Calculated properties

TS2 for aqueous cleavage of the Sc-O bond of Sc(OH)F(H2O)-OSc(OH)2(H2O) (Sc2O3 cluster model) by H2O2 with its O-O bond intact, 3 further explicit waters, etchant at 1 mol/L, a path on which the metal first binds the new group; at this point: H transfer by ωB97M-V/SMD//B3LYP-D4 → Wiberg bond order (WBO) of the scandium–oxygen bond to the leaving group 0.51, IAO-derived charge of the scandium center 1.39 e, leaving-oxygen IAO charge -0.84 e